Simulation summary

## diffusion of the pair of substitutional Ru and a vacancy on Ni sites along the (011) twin boundary in MnP-type NiSi
GGA-PBEsol results
remark: not checked against measurements
segregation energy from the same defect in bulk NiSi (negative if bound): -0.32 eV